Computed values

## Al2O3/cation-terminated In0.5Ga0.5As(001), added O atom (bonded to 1 H at 0.96 Å and 1 Ga at 1.83 Å with an angle of 110°; 0.3 Å into the amorphous Al2O3 from the interface) at a Ga dangling bond (backed by two As and one O) with added OH (charge 0; 0.2 Å into the amorphous Al2O3 from the interface) in a stack
PBEsol ΔSCF on HSE06 geometries results
remark: atoms' shifts narrowly missed their lab check; one small model of the interface; the alloy is an ordered stand-in
core-level shift (CLS) of O 1s from its mean binding energy inside the pristine (defect-free) amorphous Al2O3: -0.66 eV
O 1s ΔBE (initial-state part, ref. mean BE inside a-Al2O3 without the defect): 0.14 eV
ΔBE(O 1s), final-state component, w.r.t. avg. BE inside defect-free a-Al2O3: -0.80 eV

## SiO2 on the polar faces of GaN, O atom (bonded to 2 Si at 1.72 to 1.80 Å and 1 Ga at 1.96 Å; 0.8 Å from the defect's centre; 1.4 Å into the amorphous SiO2 from the interface at the N face (000-1) of GaN) at an O vacancy (charge +2; 1.7 Å into the amorphous SiO2 from the interface at the N face (000-1) of GaN) in a stack
PBEsol ΔSCF on HSE06 geometries results
remark: atoms' shifts narrowly missed their lab check; one small model of the interface; atoms move off their sites
core-level shift (CLS) of O 1s from its mean binding energy inside the pristine (defect-free) amorphous SiO2: 2.22 eV
O 1s ΔBE (initial-state part, ref. mean BE inside a-SiO2 without the defect): 3.27 eV
ΔBE(O 1s), final-state component, w.r.t. avg. BE inside defect-free a-SiO2: -1.05 eV